Calculated properties

amorphous InGaZnO4 of low density (5.24 g/cm³), Ga atom (bonded to 5 O; 3.73 Å from the defect) at an O vacancy holding two H (charge 0; as two H on metals; the missing O was bonded to 2 In and 2 Zn; nearest metals In at 1.9 Å, In at 2.2 Å, Zn at 2.3 Å, Zn at 2.3 Å and Ga at 3.4 Å) by LAK on r²SCAN geometries (remark: such values missed their lab check; a learned potential made the glass) -> ⁷¹Ga QCC (C_Q) -15.1 MHz